| compound | case | functional | remark | shortest edge of the pseudocubic cell [Å] | middle edge of the pseudocubic cell [Å] | longest edge of the pseudocubic cell [Å] |
|---|---|---|---|---|---|---|
| ZrO₂ in the tetragonal P42/nmc phase with 37.5% tin substitution on the cation sublattice | zero external stress, random alloy modelled by one Zr₂₀Sn₁₂O₆₄ SQS | LDA | not checked against measurements | 5.038 | 5.042 | 5.233 |
| Gd-doped tetragonal (P42/nmc) ZrO₂ with Gd on 12.5% of cation sites and compensating vacancies on 3.12% of O sites | Zr₂₈Gd₄O₆₂ SQS supercell, one configuration, matched to the polar phase's (111) plane at 0% biaxial strain, own lowest-energy orientation | r²SCAN | not checked against measurements; the tetragonal cell is distorted, and is tetragonal only on average | 5.172 | 5.176 | 5.181 |
| aluminum-doped ZrO₂ in the polar Pca2_1 phase, Al on 6.25% of cation sites with compensating V_O on 1.56% of O sites | Zr₃₀Al₂O₆₃ SQS supercell, one configuration, matched to the polar phase's (111) plane at +2% biaxial strain, own lowest-energy orientation | r²SCAN | not checked against measurements; the best-oriented polar phase is strongly distorted | 5.094 | 5.097 | 5.315 |
| Co-doped tetragonal (P42/nmc) ZrO₂ with Co on 6.25% of cation sites and compensating vacancies on 3.12% of O sites | zero external stress, random alloy modelled by one Zr₃₀Co₂O₆₂ SQS | GGA-PBEsol | not checked against measurements | 5.066 | 5.070 | 5.148 |
| antipolar orthorhombic (Pbca) Hf₀.₅Zr₀.₅O₂ doped with 6.25 cat.% Sn | zero external stress, random alloy modelled by one Hf₁₅Zr₁₅Sn₂O₆₄ SQS | GGA-PBEsol | not checked against measurements | 5.007 | 5.059 | 5.231 |
| ZrO₂ (Pca2₁) | lattice-matched to the polar phase's (111) plane under 0% biaxial strain, in its own preferred orientation by energy | GGA-PBEsol | not checked against measurements | 5.050 | 5.070 | 5.257 |
| aluminum-doped Hf₀.₅Zr₀.₅O₂ in the polar Pca2_1 phase, Al on 6.25% of cation sites with compensating V_O on 1.56% of O sites | Hf₁₅Zr₁₅Al₂O₆₃ SQS supercell, one configuration, matched to the polar phase's (111) plane at -1% biaxial strain, own lowest-energy orientation | GGA-PBEsol | not checked against measurements | 5.008 | 5.022 | 5.209 |
| magnesium-doped Hf₀.₅Zr₀.₅O₂ in the polar Pca2_1 phase, Mg on 3.12% of cation sites with compensating V_O on 1.56% of O sites | Zr₁₆Hf₁₅MgO₆₃ SQS supercell, one configuration, matched to the polar phase's (111) plane at -1% biaxial strain, own lowest-energy orientation | LDA | not checked against measurements | 4.987 | 5.008 | 5.166 |
| yttrium–titanium co-doped tetragonal HfO₂ (P42/nmc), on 12.5% and 6.25% of cation sites respectively, with 3.12% of O sites vacant as compensation | zero external stress, random alloy modelled by one Hf₂₆Y₄Ti₂O₆₂ SQS | r2SCAN+rVV10 | not checked against measurements; the tetragonal cell is distorted, and is tetragonal only on average | 5.073 | 5.111 | 5.117 |
| tetragonal polymorph of ZrO₂ (P42/nmc) with 6.25% of its cation sites taken by La and 6.25% by Nb | Zr₂₈La₂Nb₂O₆₄ SQS supercell, one configuration, matched to the polar phase's (001) plane at 0% biaxial strain, own lowest-energy orientation | LDA | not checked against measurements | 5.052 | 5.060 | 5.231 |
| m-HfO₂ (space group P21/c) with substitutional Gd at 12.5% and Si at 6.25% of cation sites plus charge-compensating vacancies at 3.12% of O sites | zero external stress, random alloy modelled by one Hf₂₆Gd₄Si₂O₆₂ SQS | r²SCAN | not checked against measurements | 5.191 | 5.227 | 5.358 |
| tetragonal polymorph of ZrO₂ (P42/nmc) with 12.5% of its cation sites taken by La and 12.5% by Ta | zero external stress, random alloy modelled by one Zr₂₄La₄Ta₄O₆₄ SQS | HSE | not checked against measurements; the tetragonal cell is distorted, and is tetragonal only on average | 5.151 | 5.170 | 5.294 |
| lanthanum–aluminum co-doped tetragonal HfO₂ (P42/nmc), on 3.12% and 3.12% of cation sites respectively, with 1.56% of O sites vacant as compensation | zero external stress, random alloy modelled by one Hf₃₀LaAlO₆₃ SQS | HSE | not checked against measurements; the tetragonal cell is distorted, and is tetragonal only on average | 5.085 | 5.109 | 5.120 |
| HfO₂ + 3.12 at.% Ba (cation basis), orthorhombic Pbca, antipolar, with 1.56% of O sites empty to balance the dopant charge | Hf₃₁BaO₆₃ SQS supercell, one configuration, matched to the polar phase's (001) plane at -2% biaxial strain, own lowest-energy orientation | r²SCAN | not checked against measurements | 4.932 | 5.164 | 5.266 |
| B-doped tetragonal (P42/nmc) Hf₀.₅Zr₀.₅O₂ with B on 12.5% of cation sites and compensating vacancies on 3.12% of O sites | zero external stress, random alloy modelled by one Hf₁₄Zr₁₄B₄O₆₂ SQS | r²SCAN | not checked against measurements; the tetragonal cell is distorted, and is tetragonal only on average | 4.972 | 5.011 | 5.277 |
| Pb-doped tetragonal (P42/nmc) ZrO₂ with Pb on 3.12% of cation sites and compensating vacancies on 1.56% of O sites | zero external stress, random alloy modelled by one Zr₃₁PbO₆₃ SQS | HSE | not checked against measurements; the tetragonal cell is distorted, and is tetragonal only on average | 5.096 | 5.103 | 5.240 |
| ZrO₂ in the tetragonal P42/nmc phase with 12.5% cerium substitution on the cation sublattice | Zr₂₈Ce₄O₆₄ SQS supercell, one configuration, matched to the polar phase's (001) plane at 0% biaxial strain, own lowest-energy orientation | LDA | not checked against measurements | 5.060 | 5.068 | 5.243 |
| monoclinic (P21/c) HfO2 with Sc on 6.25% of the cation sites and compensating vacancies on 1.56% of the O sites | clamped to the polar phase's (111) plane at -3% biaxial strain, in its own lowest orientation, one quasi-random Hf30Sc2O63 cell | GGA-PBEsol | not checked against measurements; the monoclinic phase is strongly distorted | 5.013 | 5.137 | 5.304 |
| La-doped tetragonal ZrO₂ (P42/nmc, 12.5% cation substitution, 3.12% of O sites vacant for charge compensation) with dopants sequentially filling adjacent cation planes perpendicular to the b axis of the polar phase | no external stress, supercell composition Zr₂₈La₄O₆₂ | r²SCAN | not checked against measurements; the tetragonal cell is distorted, and is tetragonal only on average | 5.173 | 5.194 | 5.223 |
| Lu-Ta co-doped m-ZrO₂ (P21/c), 12.5 cat% Lu and 12.5 cat% Ta | zero external stress, random alloy modelled by one Zr₂₄Lu₄Ta₄O₆₄ SQS | GGA-PBEsol | not checked against measurements | 5.123 | 5.212 | 5.288 |
| tetragonal polymorph of ZrO₂ (P42/nmc) with 3.12% of its cation sites taken by Zn and 3.12% by W | zero external stress, random alloy modelled by one Zr₃₀ZnWO₆₄ SQS | GGA-PBEsol | not checked against measurements | 5.068 | 5.070 | 5.206 |
| Hf₀.₅Zr₀.₅O₂ with the monoclinic P21/c structure and 25% cationic substitution by Ti | zero external stress, random alloy modelled by one Hf₁₂Zr₁₂Ti₈O₆₄ SQS | r2SCAN+rVV10 | not checked against measurements | 5.034 | 5.127 | 5.241 |
| HfO₂ with the monoclinic P21/c structure, Eu acceptors on 6.25% of the cation sublattice, O-site vacancies (1.56%) providing charge compensation | zero external stress, random alloy modelled by one Hf₃₀Eu₂O₆₃ SQS | r2SCAN+rVV10 | not checked against measurements | 5.137 | 5.194 | 5.300 |
| La-Nb co-doped m-ZrO₂ (P21/c), 12.5 cat% La and 12.5 cat% Nb | zero external stress, random alloy modelled by one Zr₂₄La₄Nb₄O₆₄ SQS | GGA-PBEsol | not checked against measurements | 5.176 | 5.276 | 5.326 |